{"formula": "PdSi", "sg": "#62", "case": "freestanding [010]-oriented nanowire, 0.47 nm in diameter,, Pd2Si2 per period, 4 atoms in total", "xc": "RPBE on rescaled r²SCAN geometries", "remark": "not checked against measurements", "energy ΔE above the bulk crystalline phase (T = 0 K) [eV atom⁻¹]": 1.083, "excess energy normalized by the nominal surface area at 0 K [J/m2]": 1.34}
{"formula": "NbSi2", "sg": "#180", "case": "freestanding [10-10]-oriented nanowire, 0.97 nm in diameter,, Nb14Si28 per period, 42 atoms in total", "xc": "RPBE on rescaled r²SCAN geometries", "remark": "not checked against measurements", "energy ΔE above the bulk crystalline phase (T = 0 K) [eV atom⁻¹]": 0.684, "excess energy normalized by the nominal surface area at 0 K [J/m2]": 1.79}